{"formula": "amorphous Si3N4 with 4.3 NH2 and 4.3 NH per nm²", "case": "etch step (*N)2(*NH)Si(OH) + H2O(g) → (*N)(*NH)Si(OH)2 + *NH (H2O breaking the Si-N back bond (to *N), with a neighbouring group of the surface as the proton's relay), at the Si that starts bonded to O at 1.64, N at 1.71, N at 1.79 and N at 1.86 Å, whose 1.86 Å bond breaks, 1.16 nm² cell", "xc": "transition-state theory on r2SCAN+rVV10", "remark": "this method missed its lab check on barriers; a higher saddle may lie on the way; a lower path may exist; its edge-sharing tetrahedra may be unusually reactive; one patch of a glass that a learned potential made; one site of one small amorphous model; the surface is metastable, as it has a lower form", "log₁₀ of the barrier-crossing rate (s⁻¹ per free site) from the gas phase at 250 °C and 1 Torr": -7.7, "log₁₀ of the barrier-crossing rate (s⁻¹ per free site) from the gas phase at 600 °C and 1 Torr": -4.0, "log10 of the forward rate constant (s⁻¹) at 25 °C, starting from the adsorbed reactant": -15.1, "log10 of the forward rate constant (s⁻¹) at 250 °C, starting from the adsorbed reactant": -3.7, "log10 of the forward rate constant (s⁻¹) at 600 °C, starting from the adsorbed reactant": 2.3}
{"formula": "gaseous c-C3F6O", "case": "name: hexafluoropropylene oxide", "xc": "G0W0@ωB97X-D3(BJ)//ωB97X-D3(BJ)", "electron binding energy of occupied level 1, numbered downward from the highest with degenerate levels taken together [eV]": 13.1, "electron binding energy of occupied level 2, numbered downward from the highest with degenerate levels taken together [eV]": 13.9, "electron binding energy of occupied level 3, numbered downward from the highest with degenerate levels taken together [eV]": 15.1, "electron binding energy of occupied level 4, numbered downward from the highest with degenerate levels taken together [eV]": 16.3, "electron binding energy of occupied level 5, numbered downward from the highest with degenerate levels taken together [eV]": 16.8, "electron binding energy of occupied level 6, numbered downward from the highest with degenerate levels taken together [eV]": 17.3}